surface step H2* + F* → HF* + H* over Al/Ru-terminated RuAl(110); RPBE//rev-vdW-DF2 (remark: not checked against measurements); reaction energy at infinite separation of the adsorbed species 0.48 eV
Mo–acac bond cleavage in Mo(acac)2 adsorbed on Mo(111) yielding surface-bound Mo(acac) and acac fragments, acac: acetylacetonate; r2SCAN+rVV10//rev-vdW-DF2 (remark: this method puts whole depositions too far uphill); reaction energy at infinite separation of the adsorbed species -0.22 eV
the reaction CH3OH* → CH3* + OH* on Ir(211) precovered with 1.6 (EtCp) per nm², 1.82 nm² cell; rev-vdW-DF2 (remark: not checked against measurements); reaction energy at infinite separation of the adsorbed species -1.15 eV
reaction Al(CH3CH(CH2)CH3)(dmap)* → Al(CH3CH(CH2)CH3)* + dmap* on Al-terminated NiAl(100), dmap: 1-dimethylamino-2-propoxide; rev-vdW-DF2 (remark: this method puts whole depositions too far uphill); reaction energy at infinite separation of the adsorbed species -0.31 eV
CH2CCHCCH* → CH2CCHCC* + H* on η2-CuAl(001) (Al/Cu-terminated, axis convention b < c < a); rev-vdW-DF2 (remark: not checked against measurements); reaction energy at infinite separation of the adsorbed species 0.19 eV
reaction CH2C(CH2)NC* → CH2CCH2* + CN* on Ni-terminated δ-Ni2Si(100) (axes b < a < c) precovered with 7.6 Si per nm², supercell area of 1.05 nm²; rev-vdW-DF2 (remark: not checked against measurements); reaction energy at infinite separation of the adsorbed species 0.16 eV
In2O3 with an amorphous structure, reaction In-O + HBr → In-Br + H-O of one molecule with one In-O bond, mean value for 3 representative bonds; r2SCAN on r2SCAN+rVV10 geometries (remark: the same calculation in r2SCAN+rVV10 missed its lab check on reaction energies; a learned potential made the glass; the search is unsure in glasses with a metal; many such bonds gave no path; at some sites the attacked bond doesn't fully break; at some sites the energy may include a settling of the glass; at some sites the gap nearly closes, so one determinant may be unreliable); reaction energy relative to the gas-phase molecule and the pristine glass (negative = exothermic) 1.81 eV
alpha-cristobalite SiO2 (101) surface, single silanol coverage 4.9 /nm², reaction O-Hf(NEt2)3* + H → O-Hf(NEt2)2* + HNEt2 (ligand's removal by a hydrogen atom; following O-H* + Hf(NEt2)4 → O-Hf(NEt2)3* + HNEt2; the grafted Hf is bonded to one O and one OH of the surface), 1.63 nm² supercell; rev-vdW-DF2//r2SCAN+rVV10 (remark: not checked against measurements); energy of reaction between isolated reactants and isolated products -0.15 eV; E(adsorbed products) − E(separated reactants), before desorption -0.70 eV; energy cost of desorbing the gaseous product from the surface 0.55 eV
reaction Ru(CH2C(CH)CH2)(CO)3* → Ru(CO)3* + CH2C(CH)CH2* on Ru(0001) precovered with 12.6 O per nm², supercell area of 1.59 nm²; rev-vdW-DF2 (remark: this method puts whole depositions too far uphill); reaction energy at infinite separation of the adsorbed species -0.85 eV
InGaZnO4 with an amorphous structure, reaction Ga-O + H2O → Ga-OH + H-O of one molecule with one Ga-O bond, mean value for 3 representative bonds; PBE0-D3(BJ) on r2SCAN+rVV10 geometries (remark: the same calculation in r2SCAN+rVV10 missed its lab check on reaction energies; a learned potential made the glass; the search is unsure in glasses with a metal; many such bonds gave no path; at some sites the attacked bond doesn't fully break; at some sites it includes a lasting rearrangement of the glass); reaction energy relative to the gas-phase molecule and the pristine glass (negative = exothermic) 0.65 eV
CH3NC(CH3)NCH2* → CH3CNCH3* + CH2N* on Al-terminated Ni2Al3(10-11); RPBE//rev-vdW-DF2 (remark: not checked against measurements); reaction energy at infinite separation of the adsorbed species 0.03 eV
the reaction Ti(CH3)Cp2* → Ti(CH3)(Cp)* + (Cp)* on N/Ti-terminated TiN(100); rev-vdW-DF2 (remark: this method puts whole depositions too far uphill); reaction energy at infinite separation of the adsorbed species -0.07 eV
reaction MoBr* + H* → Mo* + HBr* on Mo/Si-terminated tetragonal MoSi2(110); rev-vdW-DF2 (remark: this method puts whole depositions too far uphill); reaction energy at infinite separation of the adsorbed species 1.86 eV
monoclinic HfO2(-111) slab with a hydroxylated surface, OH densities 2.3 per nm² (terminal) and 2.3 per nm² (bridging), etch step HF(g) → F (on 1 Hf) + H (on 1 O), with the surface's H-O formed, and O-H parted (HF splitting its H-F bond, starting over Hf and O), 1.31 nm² supercell; r2SCAN+rVV10 (remark: not checked against measurements); ΔE from the separated reactants to the product -1.79 eV
otherwise clean Ge(001)-2×1 in which one P atom replaces the first atom's dimer partner, reaction Cl* + H* → HCl(g) (recombinative desorption) at neighbouring atoms of two dimers in one row (Ge-Cl and Ge-H), 2.56 nm² supercell; HSE06-D3(BJ)//r2SCAN+rVV10 (remark: not checked against measurements); energy of reaction to the adsorbed products (desorption not included) 1.82 eV
decomposition of Si2Cl6* into SiCl2SiCl3* and Cl* over Ni/Si-terminated NiSi(010) (lattice constants ordered b < a < c); r2SCAN+rVV10//rev-vdW-DF2 (remark: not checked against measurements); reaction energy at infinite separation of the adsorbed species -1.72 eV
reaction Cu(acac)* → Cu* + acac* on Al/Cu-terminated θ-CuAl2(101), acac: acetylacetonate; RPBE//rev-vdW-DF2 (remark: this method puts whole depositions too far uphill); reaction energy at infinite separation of the adsorbed species -0.24 eV
the reaction SiH4* → SiH3* + H* on Co/Si-terminated CoSi(100) precovered with 1.3 iPr-amd per nm², 1.56 nm² cell, iPr-amd: N,N'-diisopropylacetamidinate; rev-vdW-DF2 (remark: not checked against measurements; it may split as it lands); reaction energy at infinite separation of the adsorbed species -0.47 eV
reaction Al(CH3)2Br* → Al(CH3)Br* + CH3* on Al-terminated D0₂₃-ZrAl3(110); optB88-vdW//rev-vdW-DF2 (remark: this method puts whole depositions too far uphill); reaction energy at infinite separation of the adsorbed species -0.06 eV
Si(100)-(2×1) surface with every surface dimer terminated by one F per atom, etch step (*Si)2(*SiF)SiF + F(g) → (*Si)(*SiF)SiF2 + *Si• (F• breaking the Si-Si back bond; biaxially strained by -2%), 1.14 nm² supercell; RPBE//r2SCAN+rVV10 (remark: not checked against measurements; its electronic state is in doubt); ΔE from the separated reactants to the product -3.45 eV; reaction energy ΔE = E(product) − E(separated reactants), most favorable site found -3.38 eV
hydroxylated (0001) surface of α-Al2O3 with a bridging OH density of 15.3 nm⁻², reaction O-AlMeCl* + O3 → O-AlCl(OOOMe)* (oxidant's insertion; following O-H* + AlMe2Cl → O-AlMeCl* + CH4; the grafted Al is bonded to one O and two OH of the surface), 1.37 nm² supercell; r2SCAN+rVV10 (remark: not checked against measurements); ΔE_rxn from the separated reactants to the product -3.64 eV; E_rxn at the most stable site found (product vs. separated reactants) -3.80 eV
a-SiOC (9 at.% C, H-free, Si42C10O64 supercell), reaction Si-C + CH3OH → Si-OCH3 + H-C of one molecule with one Si-C bond, lowest-lying among such bonds considered; PBE0-D3(BJ) on r2SCAN+rVV10 geometries (remark: the same calculation in r2SCAN+rVV10 missed its lab check on reaction energies; the glass is a bond-switching model); reaction energy relative to the gas-phase molecule and the pristine glass (negative = exothermic) -2.67 eV
(11-20) surface of 4H-SiC with H adsorbed on the remaining sites, reaction CH3* + H* → CH2* + H2(g) (elimination from an adsorbed fragment; the group's H leaves with the other site's H) at two bonded surface atoms (Si-CH3 and C-H), cell area 1.07 nm²; r2SCAN+rVV10 (remark: not checked against measurements); E_rxn to the separated products, at the best site found 3.36 eV
Ge(110) covered by 1 ML H (one per top Ge atom), etch step (*Ge)(*GeH)GeH2 + H(g) → (*GeH)GeH3 + *Ge• (H• breaking the Ge-Ge back bond; once the site has reacted with 1 H2), 1.36 nm² supercell; RPBE//r2SCAN+rVV10 (remark: not checked against measurements); ΔE from the separated reactants to the product -1.64 eV
the reaction Mo((CH3)3CN)(N(CH3)2)2* → Mo((CH3)3CN)(N(CH3)2)* + N(CH3)2* on Si-terminated Mo5Si3(110); rev-vdW-DF2 (remark: this method puts whole depositions too far uphill; a ligand is bound by another atom than usual); reaction energy at infinite separation of the adsorbed species -1.32 eV
CF3C(O)2CC(CF3)O(ads) → CF3C(O)CC(CF3)O(ads) + O(ads) on the Rh(100) surface; r2SCAN+rVV10//rev-vdW-DF2 (remark: not checked against measurements); reaction energy at infinite separation of the adsorbed species -0.95 eV
decomposition of chemisorbed or physisorbed CH3CC to surface-bound CH2CC and H on Co/Si-terminated CoSi2(110); optB88-vdW//rev-vdW-DF2 (remark: not checked against measurements); reaction energy at infinite separation of the adsorbed species 0.32 eV
CHCCHCHCO* → CHCHCCH* + CO* on Pt(111); RPBE//rev-vdW-DF2 (remark: not checked against measurements); reaction energy at infinite separation of the adsorbed species -0.43 eV
amorphous SiO2 with one OH group to six Si (modelled as Si36O75H6), reaction Si-O + CH3OH → Si-OCH3 + H-O of one molecule with one Si-O bond, at one 1.63 Å bond picked for a low transition state, with the attacked Si bonded to 4 O, and the leaving O to 2 Si at an angle of 136° to the bond; PBE0-D3(BJ) on r2SCAN+rVV10 geometries (remark: the same calculation in r2SCAN+rVV10 missed its lab check on reaction energies; the glass is a bond-switching model); reaction energy relative to the gas-phase molecule and the pristine glass (negative = exothermic) -0.14 eV
decomposition of chemisorbed or physisorbed SiClI to surface-bound SiCl and I on Si/Ti-terminated Ti5Si3(0001); optB88-vdW//rev-vdW-DF2 (remark: not checked against measurements; the program warned about an electronic state); reaction energy at infinite separation of the adsorbed species -0.83 eV
the reaction acac* + H2O* → Hacac* + OH* on Cu(111), Hacac: acetylacetone (enol), acac: acetylacetonate; optB88-vdW//rev-vdW-DF2 (remark: not checked against measurements); reaction energy at infinite separation of the adsorbed species -0.07 eV
a-SiBCN (8 at.% H, Si28B24N54C8H10 supercell), reaction B-N + HBr → B-Br + H-N of one molecule with one B-N bond, breaking one 1.47 Å bond picked to give a low-energy product, where the target B has 3 bonds to N and the outgoing N has 3 to B, the breaking one meeting the others at 96° and 118°; r2SCAN on r2SCAN+rVV10 geometries (remark: the same calculation in r2SCAN+rVV10 missed its lab check on reaction energies; the glass is a bond-switching model; this glass's gap and easiest reactions may be those of defects; the attacked bond doesn't fully break); reaction energy relative to the gas-phase molecule and the pristine glass (negative = exothermic) -1.54 eV